Simulation summary

[a mean-field microkinetic model on r2SCAN+rVV10//rev-vdW-DF2 (worse than guessing on published processes)] plasma-free ALD of TiSi on the Si-terminated (210) face of TiSi (axes ordered b < c < a) with alternating Ti(N(CH3)2)4 and SiH3Cl pulses, Ti(N(CH3)2)4 first, doses: 10 Pa for 2 s then 100 Pa for 10 s, with 5 s purges (remark: this model missed its lab check; growth from the precursor alone may be false; the model has no sink for the precursor's carbon, so any that stays limits growth; saturation is unsure, as dense layers rebuild the surface; no growth of TiSi, with solid SiC favoured; that may be false, as this functional puts deposition too far uphill): net Si growth per cycle at 100 °C = 0.00 atoms/nm², net Ti growth per cycle at 100 °C = 0.00 atoms/nm², net Si growth per cycle at 200 °C = 0.11 atoms/nm², net Ti growth per cycle at 200 °C = 0.056 atoms/nm²
[a mean-field microkinetic model on r2SCAN+rVV10//rev-vdW-DF2 (worse than guessing on published processes)] thermal ALD of Ti5Si3 on Si/Ti-terminated Ti5Si3(0001) from Ti(N(CH3)2)2Cl2, then SiH3CH3, doses: 10 Pa for 2 s then 100 Pa for 10 s, with 5 s purges (remark: this model missed its lab check; growth from the precursor alone may be false; the model has no sink for the precursor's carbon, so any that stays limits growth; saturation is unsure, as dense layers rebuild the surface; no growth of Ti5Si3, with solid SiC favoured; that may be false, as this functional puts deposition too far uphill; the precursor alone deposits more if its residues can form a compound): net Si growth per cycle at 400 °C = 0.00 atoms/nm², net Ti growth per cycle at 400 °C = 0.00 atoms/nm²
[a mean-field microkinetic model on rev-vdW-DF2 (worse than guessing on published processes)] thermal ALD of ZrSi2 on Si-terminated ZrSi2(021) (axes c < a < b) from ZrBr4, then Si3H8, doses: 10 Pa for 2 s then 100 Pa for 10 s, with 5 s purges (remark: this model missed its lab check; some by-products' volatility is assumed; no growth of ZrSi2; that may be false, as this functional puts deposition too far uphill): net Si growth per cycle at 100 °C = 0.00 atoms/nm², net Zr growth per cycle at 100 °C = 0.00 atoms/nm², net Si growth per cycle at 200 °C = 0.011 atoms/nm², net Zr growth per cycle at 200 °C = 0.0054 atoms/nm², net Si growth per cycle at 300 °C = 0.15 atoms/nm², net Zr growth per cycle at 300 °C = 0.077 atoms/nm²
[a mean-field microkinetic model on r2SCAN+rVV10//rev-vdW-DF2 (worse than guessing on published processes)] TiSi2 thermal ALD using TiBr4 as the first precursor and SiH4 as the second, on the Si/Ti-terminated C54-TiSi2(131) substrate (a < b < c), doses: 10 Pa for 2 s then 100 Pa for 10 s, with 5 s purges (remark: this model missed its lab check; some by-products' volatility is assumed; saturation is unsure, as dense layers rebuild the surface; no growth of TiSi2; that may be false, as this functional puts deposition too far uphill): net Si growth per cycle at 100 °C = 0.00 atoms/nm², net Ti growth per cycle at 100 °C = 0.00 atoms/nm², net Si growth per cycle at 200 °C = 0.00 atoms/nm², net Ti growth per cycle at 200 °C = 0.00 atoms/nm², net Si growth per cycle at 300 °C = 0.00 atoms/nm², net Ti growth per cycle at 300 °C = 0.00 atoms/nm²